r²SCAN gives AgRbGeF6 (space group P312) a dNN(Ge–F) of 1.81 Å, a dNN(Ag–F) of 2.45 Å and a dNN(Rb–F) of 2.82 Å.

r²SCAN gives RhCu3 intermetallic (space group Cmmm) an occupation n_4d per Rh atom of 8.5, a band center ε_4d − EF of occupied Rh states of -2.56 eV, an occupation n_3d per Cu atom of 9.8 and a band center ε_3d − EF of occupied Cu states of -2.80 eV.

r2SCAN+U gives the lithium molybdenum oxide LiMoO2 (space group R-3m) an incompressibility of 101 GPa.

r²SCAN predicts that the calcium yttrium selenide CaY4Se5 (space group R-3m) has a DOS at EF of 0.37 per eV per atom.